First-principles data

Q: What does DD-PBE0 on HSE06 geometries give for interstitial titanium in m-hafnium dioxide (charge +1, spin 1/2, about Ci symmetry, nucleus: Ti with 6 O at 2.02 to 2.52 Å and 2 Hf at 2.51 Å, part of the defect and with the most spin) (remark: transition-metal guests' couplings missed their lab check; the orbital term is left out, and may be large)?
A: The anisotropic HFCC b(⁴⁷Ti) in A∥ = A_iso + 2b is -8.35 MHz.